Calculated properties

When the reaction [C4H10O2Si]H* + HfCp(NMe2)3 → [C4H10O2Si]Hf(C5H5)(NMe2)2* + HNMe2 (HfCp(NMe2)3 = (cyclopentadienyl)tris(dimethylamido)hafnium) at a full inhibitor layer of butyltrihydroxysilane (bound by Si(nBu)(OH)3 + H* → SiC4H11O2* + H2O; 2.8 per nm²), less one molecule per cell, on amorphous SiO2 with 4.1×10¹⁴ OH/cm² (surface cell area 1.45 nm²) is calculated with HSE06-D3(BJ)//r2SCAN+rVV10 (remark: not checked against measurements; one patch of a glass that a learned potential made; the slab has a lower form), the ETS − E(separated reactants) is -0.99 eV, the ΔEr for forming the adsorbed products from the non-interacting reactants is -1.94 eV and the reaction energy including product desorption, relative to the separated reactants is -1.47 eV.